Calculations on the Au–C complex (Au<sub>Si</sub>–C<sub>Si</sub>) in Si (charge 0, spin 1/2, about Cs symmetry, nucleus: Si with 3 Si at 2.35 Å and 1 Au at 2.52 Å, with the most spin) with hybrid DFT (HSE06) (remark: the isotropic part lacks core polarization) yield a smallest-magnitude principal value of the ²⁹Si hyperfine tensor of -147 MHz, a ²⁹Si A-tensor principal component of second-largest magnitude of -148 MHz and a largest-magnitude principal component of A(²⁹Si) of -248 MHz.